{"compound": "In₂ZnSiO₆", "space_group": "#148", "system": "+3% biaxial strain parallel to (0001)", "method": "DFT-LDA", "electron effective mass [mₑ]": 0.18}
{"compound": "SnSSe", "space_group": "P3m1", "system": "-0.8% biaxial strain in the (0001) plane", "method": "PBEsol+D3", "remark": "doubtful: the gap is so narrow that the bands may be inverted", "electron effective mass [mₑ]": 0.28}
{"compound": "tetragonal TiPbO₃", "space_group": "#99", "system": "+1.5% biaxial strain parallel to (001)", "method": "revTPSS", "remark": "doubtful: the result may have an error that comes from the set-up or the analysis", "electron effective mass [mₑ]": 0.78}
{"compound": "indium aluminum phosphide (In₃Al₂P₅)", "space_group": "#160", "method": "PBE+D3(BJ)", "electron effective mass [mₑ]": 0.10}
{"compound": "Ge₄S₂SeTe", "space_group": "#6", "system": "+2% biaxial strain parallel to (001)", "method": "DFT-LDA", "electron effective mass [mₑ]": 0.24}
{"compound": "LiSbS₃", "space_group": "#161", "method": "vdW-DF-cx", "remark": "doubtful", "electron effective mass [mₑ]": 0.65}
{"compound": "HfZrSiO₆", "space_group": "#3", "system": "external pressure of 2 GPa", "method": "GGA-PBEsol", "electron effective mass [mₑ]": 0.60}
{"compound": "W₂SSe₃", "system": "nanosheet, uniaxially strained in-plane by +3%, normal to a shortest lattice vector", "method": "SCAN", "electron effective mass [mₑ]": 0.29}
{"compound": "YGaAl2N4", "space_group": "P-42m", "method": "r²SCAN", "electron effective mass [mₑ]": 0.25}
{"compound": "Ba₃SSe₂", "space_group": "#187", "method": "r²SCAN+D4", "electron effective mass [mₑ]": 0.64}
{"compound": "Al₃B₅N₈", "space_group": "#25", "method": "DFT-LDA", "electron effective mass [mₑ]": 0.79}
{"compound": "NaTaS3", "space_group": "R3c", "method": "GGA-PBE", "remark": "doubtful", "electron effective mass [mₑ]": 0.87}
{"compound": "BaZnAsF", "space_group": "P4/nmm", "method": "LAK", "electron effective mass [mₑ]": 0.23}
{"compound": "barium calcium zirconium oxide (BaCaZr₂O₆)", "space_group": "#123", "method": "GGA-PBE", "electron effective mass [mₑ]": 0.51}
{"compound": "zinc-blende CdS", "space_group": "#216", "system": "-0.75% biaxial strain parallel to (110)", "method": "GGA-PBE", "electron effective mass [mₑ]": 0.13, "experimental value": "unstrained CdS (hexagonal, P63mc): electron mass = 0.21 m_e"}
{"compound": "ZrPtS4", "space_group": "P2/m", "system": "-1.5% uniaxial strain along [010]", "method": "vdW-DF-C09", "electron effective mass [mₑ]": 0.41}